Computed values

## diamond(111), with one H on each top C atom, after replacing 1.1 H per nm² by Cl, simulation cell with a 0.88 nm² cross-section parallel to the surface
r2SCAN+rVV10 results
remark: from a provisional projection
average Cl–C ICOHP of added Cl bonded to 1 C: -6.57 eV
ICOBI bond index of the Cl–C bonds, averaged over added Cl with C coordination number 1: 0.86